compound, case, functional, remark, adsorption energy before reaction (negative if bound) [eV], reaction energy (from the separated reactants to the separated products) [eV]
"fluorinated monoclinic ZrO2(-111), with 18.0 F per nm²", "ligand transfer F* + AlCl(CH3)2 → CH3* + AlFCl(CH3), which hands CH3 to a top Zr atom (originally bonded to 5 F and 3 O; already with 1 CH3 in place of as many F), 1.33 nm² cell", HSE06-D3(BJ)//r2SCAN+rVV10, "not checked against measurements; the starting surface has a lower form; the surface is metastable, as it has a lower form", -1.69, 0.60